{"compound": "Sn2Ge7C3", "space_group": "Cm", "system": "P substituting for C (site 2 of 3), 1 in 9", "method": "DFT-PBEsol", "remark": "doubtful: it relaxed to a cell whose proportions differ from the given one's by over 8%", "density of states within about 0.4 eV of the Fermi level [states/eV per atom]": 0.111}
{"compound": "KHgSe", "system": "(001)-oriented film, approximately 7 Å thick, indexed in the ordered unit cell, with Rb on the outermost K sites", "method": "DFT (LDA)", "ionization energy [eV]": 3.12}
{"compound": "CaYPS", "space_group": "R3m", "method": "PET-MAD-S 1.6 (machine-learned potential)", "volume [Å³/atom]": 23.5}
{"compound": "Ru₄Al₃Ge₃", "space_group": "Cmmm, orthorhombic", "method": "DFT-r2SCAN", "energy of formation [eV/atom]": -0.42}
{"compound": "Be₂CdSe₃ (010)", "space_group": "Fdd2, orthorhombic", "system": "slab thickness = 11.6 Å", "method": "DFT-PBEsol", "ionization energy [eV]": 5.71}
{"compound": "SnPtS₃Te", "space_group": "Cm, monoclinic", "system": "Bi(Te) (site 1 of 2), substitution level 1/4", "method": "DFT-r2SCAN", "remark": "doubtful: it includes the strain energy of another functional's geometry", "substitution energy [eV]": 0.39}
{"compound": "Pb₄SnSTe₄ (010)", "space_group": "Cm, monoclinic", "system": "slab thickness = 9.1 Å", "method": "vdW-DF3-opt2", "calculated band gap [eV]": 0.80}
{"compound": "In₃Al₄P₂As₅", "space_group": "Cm, monoclinic", "method": "DFT-r2SCAN", "hole mass (harmonic mean over directions) [m_e]": 0.250, "shear modulus (Hill average) [GPa]": 39.05, "Young's modulus (Hill average) [GPa]": 98.94, "Poisson's ratio (Hill average)": 0.267, "Vickers hardness (empirical estimate) [GPa]": 5.897, "longitudinal speed of sound in a polycrystal [km/s]": 5.326}
{"compound": "RbClF (100)", "space_group": "I4/mmm, tetragonal", "system": "slab thickness = 7.9 Å", "method": "rSCAN", "electron affinity [eV]": 2.75}
{"compound": "SrHfIr₂Al", "space_group": "I4̄m2, tetragonal", "method": "DFT-r2SCAN", "lattice constant a [Å]": 4.272, "lattice constant c [Å]": 11.38}
{"compound": "Tl₂WCl₄Br₂", "space_group": "C2/m, monoclinic", "method": "DFT-r2SCAN", "density of states within about 0.4 eV of the Fermi level [states/eV per atom]": 0.792}
{"compound": "Al₈C₃N₄", "space_group": "R3̄m, rhombohedral", "system": "Mn(Al) (next to 1 C and 3 N), substitution level 1/24", "method": "r2SCAN+rVV10", "remark": "doubtful", "net spin moment of the cell [μB]": 3.86}